First-principles data

When a (110) slab of A15 Ti3Ir (top layer a half layer of Ti, then Ti and Ir) is calculated with DFT (r2SCAN), the tensile surface stress averaged over directions is 1.2 N/m.
We ran r2SCAN on a learned potential's paths on Y vacancy (V_Y) diffusion in orthorhombic perovskite YGaO3 (ion charge: 3, path: the easiest) and found that its migration barrier is 3.41 eV.
We ran r2SCAN with HSE06 band edges on a Sb-on-Co antisite defect (Sb_Co) in Co1 S3 Sb1 (Pnma) (remark: further charges may be stable) and found that its unpaired electrons (charge +2) is 0.00 and its unpaired electrons (charge +1) is 1.
When trirutile magnesium bismuthate is calculated with r2SCAN with HSE06 band edges, the p type limit above valence band is 1.08 eV and the n type limit below conduction band is -1.68 eV.
We ran DFT (r2SCAN) on the (101) surface of SrCuF4 (I4/mcm) (ending in F over Sr, from the bulk band edges) and found that its ionization energy is 5.87 eV.
When a (1-10) slab of Zn3(HPO4)(SeO3)2·H2O (P-1) (top layer O, then a half layer of O, a half layer of Se, H, a half layer of O, ZnSe, O and O) is calculated with DFT (r2SCAN), the outer atoms move out from slab middle (O) is -0.34 Å.
When a (100) slab of As1 S1 Y1 (Pnma) (top layer S, then Y) is calculated with DFT (r2SCAN), the outer atoms move out from slab middle (S) is 0.08 Å.
When a (111) slab of Ba2 Ca1 O6 Se1 (Fm-3m) (top layer a half layer of Ca, then Ba, from the bulk band edges) is calculated with hybrid DFT (HSE06), the electron affinity is -0.46 eV.